[RPBE//rev-vdW-DF2] reaction Ru(Me-amd)2(CO)2* → Ru(Me-amd)2(CO)* + CO* on Ru(0001) precovered with 5.0 CH3 per nm², 1.59 nm² cell, Me-amd: N,N'-dimethylacetamidinate (remark: any barrier to entering the layer is left out): ETS − E(gas-phase reactant) = 2.21 eV
[r2SCAN+rVV10] Ge(111) with a full layer of H, one on each top Ge atom, etch step I(g) → I (on its neighbour Ge), with the surface's Ge-Ge parted (the first reaction of I• near the Ge-Ge back bond of (*Ge)GeI3; once the site has reacted with 2 HI), surface unit cell of 1.25 nm² (remark: not checked against measurements; its electronic state is in doubt; without the halogen atom's spin-orbit coupling): reaction energy ΔEr from the isolated reactants to the product = -1.21 eV
[G0W0@ωB97X-D3(BJ)//ωB97X-D3(BJ)] gaseous WHF, name: fluorohydridotungsten (remark: not checked against measurements): ionisation energy of occupied level 7, counted from the highest, degenerate levels grouped = 15.0 eV, ionisation energy of occupied level 8, counted from the highest, degenerate levels grouped = 15.6 eV, ionisation energy of occupied level 9, counted from the highest, degenerate levels grouped = 35.5 eV
[BEEF-vdW on rev-vdW-DF2 geometries] pristine (111) facet of Rh, ordered monolayer of the carboxylic acid C12H25NO2 (R-COOH → RCOO* + ½ H2, R = 11-aminoundecyl), surface density 4.6 molecules per nm², 2 in each cell (remark: not checked against measurements): per-molecule reaction energy ΔEr (from the uncoated surface and gaseous reactant, ΔEr < 0 favorable) = -1.25 eV, bare-substrate work function = 5.36 eV
[DD-r2SCAN + one-dimensional multiphonon theory with HSE06 coupling] cassiterite (SnO2), Sn-site In, μ_tot(q = 0) = 1 μB, μ_tot(q = -1) = 0 μB (remark: from an extrapolated curve; near or past the s-wave limit, so it only shows fast capture; such values missed their lab check badly, and real capture can be far faster): hole trapping cross-section at 300 K, direct multiphonon mechanism, trap charge -1 before capture = 1.7e-12 cm²
[PBEsol ΔSCF on r2SCAN+rVV10 geometries] clean c-TaN(100) with a distorted structure, O atom (bonded to O, and to Ta of the surface; one of 2 alike) of intact adsorbed O3, at a coverage of 0.65/nm² (remark: its lab check passed, but had no case like this; the thin slab distorts; the surface is metastable, as it has a lower form; the slab is probably too thin, so it may be 0.4 eV off; at best metastable, as a reacted form is lower): EB(O 1s) (EF = 0, calibrated to one experimental line) = 531.35 eV
[CCSD(T)//ωB97X-D3(BJ)] formation of PtH(CH3)2F from Pt(CH3)2 and HF by gas-phase oxidative addition (remark: the same calculation in ωB97M-V missed its lab check on activation energies; its basis overbinds saddles with such heavy atoms, so the barrier is probably too low): H(TS) − H(separated reactants) at 298 K on the singlet (S = 0) surface = 53.8 kJ/mol
[HSE06] interstitial H near the Al2SiO5/GaN(0001) interface, 2.5 Å into the amorphous Al2SiO5 from interface 1, the Ga face, (0001), of GaN against Al2SiO5, bonded to 1 O at charge +1, bonded to 1 Al + 1 Si at charge -1 (remark: one site in one model; shallow levels aren't counted): charge state stable throughout the band gap of GaN = 1 e
[ωB97M-V/SMD//B3LYP-D4 with no outer waters] aqueous conversion of [Ce(NO2)(H2O)7]²⁺ (distorted capped square antiprismatic, doublet, ligand bound by 2 O) to [Ce(NO2)(H2O)8]²⁺ (capped square antiprismatic, doublet, ligand bound by 1 O), balanced by liquid water; ligand, in any protonation state: nitrite (remark: not checked against measurements): change in standard Gibbs free energy at 25 °C = 15.7 kJ/mol
[HSE06 on r2SCAN geometries] indium gallium oxide (amorphous, 3 In per 1 Ga), O atom (bonded to 3 In and 1 Ga; 3.19 Å from the defect) at an O vacancy (charge 0; the missing O was bonded to 4 In; nearest metals In at 1.8 Å, In at 2.0 Å, In at 2.4 Å, In at 2.6 Å and In at 3.3 Å) (remark: such values missed their lab check; a learned potential made the glass; it may ionize in a larger cell): ¹⁷O C_Q = -1.40 MHz
[r2SCAN+rVV10] vacancy-compensated Y-doped Pca2₁ Hf0.25Zr0.75O2, Y on 12.5% of cation sites and vacancies on 3.12% of O sites, zero stress, single Zr21Hf7Y4O62 SQS, lowest-energy unconstrained switching path found, 32 f.u. reversed (remark: not checked against measurements; a more distorted form of the stress-free polar phase is lower): polarization switching barrier = 9.5 meV per formula unit
[a mean-field microkinetic model on r2SCAN+rVV10//rev-vdW-DF2 (worse than guessing on published processes)] thermal ALD of Ir on Ir(211) using Ir(acac)3 and N2H4, doses: 10 Pa for 2 s then 100 Pa for 10 s, with 5 s purges, acac: acetylacetonate (remark: this model missed its lab check; every site acts as a step edge in the model; the model has no sink for the precursor's carbon, so any that stays limits growth; self-limited growth, with solid C favoured): net Ir atom uptake per ALD cycle at 300 °C = 0.31 atoms/nm²
[r2SCAN] indium zinc oxide (amorphous, 2 In per 1 Zn), In atom (bonded to 5 O at 2.03 to 2.64 Å), defect-free, melt-quenched sample 6 (remark: such values missed their lab check, which had only other elements; a learned potential made the glass): ¹¹⁵In nuclear quadrupole coupling constant (C_Q) = -138 MHz, quadrupolar asymmetry parameter ηQ = 0.87
[r2SCAN on r2SCAN+rVV10 geometries] hydroxylated m-HfO2(-111) with terminal and bridging OH coverages of 2.3 and 2.3 nm⁻², I atom (in I3Si; bonded to Si; one of 2 alike) of reacted SiI4 (split into I3Si (on Hf and O) and I (on Hf)), at a coverage of 0.76/nm² (remark: other products may be lower): ground-state QTAIM charge of I = -0.48 e, Bader charge on I in the core-hole state, including the charge of the hole = 0.12 e, increase in the adsorbate's Bader electron population with the core hole (an overestimate of the charge transfer) = 0.15, range (max − min) of I 3d5/2 shifts over like atoms in the initial-state approximation = 0.18 eV
[HSE06] α-quartz SiO2, S-Na pair (S_{O}–Na_{i}), most stable configuration of each charge state (remark: not checked against measurements): relaxation volume in charge state 0 = 39.6 Å3
[HSE06 on r2SCAN geometries] amorphous In-Ga-Zn-O (In:Ga:Zn = 4:1:1), H atom (neighbours In at 1.84 Å (which has 4 O), In at 1.93 Å (5 O); nearest O at 2.61 and 2.64 Å; H at 2.09 Å) at an O vacancy holding two H (charge 0; as two H on metals; the missing O was bonded to 3 In and 1 Zn; nearest metals In at 2.2 Å, Zn at 2.2 Å, In at 2.3 Å, In at 2.5 Å and Ga at 3.2 Å) (remark: such values missed their lab check, which had only other elements; a learned potential made the glass): ²H quadrupole coupling C_Q (eQV_zz/h) = 0.049 MHz, quadrupolar asymmetry parameter ηQ = 0.50